First-principles data

formula & case & theory & remark & F 1s core-level binding energy relative to EF (calibrated against one experimental peak) [eV] \\
\hline
bare (110)-oriented tungsten surface & F atom (bonded to B, and to W of the surface; one of 3 alike) of intact adsorbed BF3, adsorbate coverage of 0.88 per nm² & PBEsol ΔSCF on r2SCAN+rVV10 geometries & its lab check passed, but had no case like this & 686.12 \\